First-principles data

- gaseous MnCp(C2Me2)(CO), name: (2-butyne)(carbonyl)(cyclopentadienyl)manganese: ωB97X-D3(BJ) (remark: a ground state's spin is unsure) Hirshfeld spin population on the 2-butyne ligand -0.02, Hirshfeld spin population on the carbonyl ligand -0.13